Task: estimate the PBEsol result for Co$_5$Fe (10$\bar{1}$0) (space group P$\bar{3}$m1) (d$_{slab}$ = 6.8 Å) (remark: doubtful: the cells may differ in a second way, such as a distortion that only some of them made, so their differences needn't come from the stated change).
Answer: surface energy γ 2.56 J/m^2

Q: What does r2SCAN give for the (110) surface of ScHfRhCo (space group F-43m) (11.2 Å film)?
A: The surface energy γ is 1.90 J/m^2.